DFT results

formula  case  theory  remark  result
cyclo[CH2CH2CH2CH2CH2CH2CH2CH2] adsorbate on PtSi(011) with Si termination (axes b < a < c)  -  rev-vdW-DF2  this method missed its lab check on binding energies  harmonic free energy of adsorption at 10 Pa (200 °C) 0.64 eV; harmonic free energy of adsorption at 10 Pa (300 °C) 0.88 eV; harmonic free energy of adsorption at 10 Pa (400 °C) 1.13 eV
isolated neutral C–Sc atom pair  lowest-lying state found, taken as positive with the positive pole at Sc  scalar-relativistic r²SCAN  -  dipole moment (0.8 Å apart) -2.69 D; dipole moment (0.9 Å apart) -1.76 D; dipole moment (1 Å apart) 1.47 D; dipole moment (1.1 Å apart) 3.46 D; dipole moment (1.2 Å apart) 4.53 D; dipole moment (1.3 Å apart) 5.15 D
HfO2/SiO2 on Si(001) (model 2)  Si atom (bonded to 1 O at 1.67 Å and 3 Si at 2.36 to 2.42 Å; 0.5 Å into the Si from the Si/SiO2 interface at the channel's lower face) in a stack  PBEsol ΔSCF on HSE06 geometries  atoms' shifts narrowly missed their lab check; one small model of the interface; the frozen core made Si's shifts 12% too large in test molecules  core-level Si 2p binding-energy shift (relative to the mean line inside the Si) 0.97 eV; initial-state part of the Si 2p shift (relative to the mean line inside the Si) 0.73 eV; final-state (screening) part of the Si 2p shift (relative to the mean line inside the Si) 0.24 eV
low-density amorphous InGaZnO4 (4.75 g/cm³)  O atom (bonded to 2 Ga and 1 Zn; 3.13 Å from the defect) at an O vacancy (charge 0; the missing O was bonded to 2 In and 1 Ga; nearest metals Ga at 1.9 Å, In at 1.9 Å, In at 2.4 Å, Zn at 3.3 Å and Zn at 3.4 Å)  r2SCAN  such values missed their lab check; a learned potential made the glass; the structure isn't a minimum in HSE06  quadrupole coupling C_Q of ¹⁷O 5.77 MHz; field-gradient asymmetry η 0.59
splitting of surface-bound NH into adsorbed hydrogen and nitrogen atoms on Si-terminated TaSi2(10-12)  -  r²SCAN+rVV10//rev-vdW-DF2  the same calculation in rev-vdW-DF2 missed its lab check; the surface itself rearranges  activation barrier from the adsorbed reactant 1.57 eV
cubic indium(III) oxide  oxygen self-interstitial, charge -1, spin 1/2, about C1 symmetry, nucleus: In with 7 O at 2.18 to 2.43 Å, 2.43 Å from the atom with the most spin  r²SCAN on HSE06 geometries  this charge is never the stable one; the isotropic part lacks core polarization  isotropic ¹¹⁵In hyperfine coupling a -45.5 MHz; axial ¹¹⁵In hyperfine coupling b (A∥ = a + 2b) -1.05 MHz
the gas-phase dissociative ionization e⁻ + CuH(vtms) → Cu(vtms) + H⁺ + 2 e⁻  vtms: vinyltrimethylsilane  B2GP-PLYP-D3(BJ)//ωB97X-D3(BJ)  not checked against measurements  thermochemical threshold energy at 0 K 17.13 eV
one Au atom on suspended single-layer 1H-MoSe2 with two vertically aligned Se vacancies, one per face  -  r²SCAN+rVV10  not checked against measurements  barrier to pass through the sheet from where it lands 2.25 eV